Calculated properties

[rev-vdW-DF2] In5NP2Sb2(11-20) surface [R3m], thickness t = 8.4 Å (remark: doubtful: it includes the strain energy of another functional's geometry): E_surf = 0.3 J m-2